{"formula": "hydroxylated monoclinic HfO2 (-111) facet with 2.3 terminal OH and 2.3 μ-OH groups per nm²", "case": "C atom (bonded to 3 H and C; one of 3 alike) of intact adsorbed tBuNH2, coverage 0.76 per nm²", "xc": "r2SCAN on r2SCAN+rVV10 geometries", "Bader charge of C (ground state) [e]": 0.03, "Bader charge of C (with the core hole, counting its charge) [e]": -1.11, "adsorbate's gain of Bader electrons with the core hole (which overstates the charge transfer)": 0.09, "range of the initial-state C 1s shifts over the like atoms (highest less lowest) [eV]": 0.13}
{"formula": "W5Si3", "sg": "I4/mcm", "case": "W5Si3-type structure, in tension along [110], other stresses relaxed", "xc": "r2SCAN", "strain energy (at 1% tensile strain) [meV/atom]": 1.8, "strain energy (at 2.5% tensile strain) [meV/atom]": 10.9, "strain energy (at 5% tensile strain) [meV/atom]": 40.2, "strain energy (at 7.5% tensile strain) [meV/atom]": 82.6, "strain energy (at 10% tensile strain) [meV/atom]": 133.9}
{"formula": "amorphous Nb2O5 with one added Ni atom", "case": "charge +2, Fermi level at mid-gap, mean over cells' lowest sites", "xc": "PBEsol on r2SCAN geometries", "remark": "not checked against measurements; a learned potential made the glass", "solution energy (against bulk Ni) [eV]": -0.37, "solution energy (against a free Ni atom) [eV]": -5.83}
{"formula": "bare MgO(100)", "case": "Cl atom (in Cl3Ti; bonded to Ti; Cl-Ti 2.21 Å) of the adsorbed product of the step TiCl4 → TiCl3* + Cl*, coverage 0.71 per nm²", "xc": "r2SCAN ΔSCF on r2SCAN+rVV10 geometries", "remark": "not checked against measurements; the product may have lower forms", "core-level Cl 2p3/2 binding-energy shift (relative to Cl bonded to Ti in gaseous TiCl4) [eV]": -2.71, "initial-state part of the Cl 2p3/2 shift (relative to Cl bonded to Ti in gaseous TiCl4) [eV]": -1.72, "final-state (screening) part of the Cl 2p3/2 shift (relative to Cl bonded to Ti in gaseous TiCl4) [eV]": -0.99}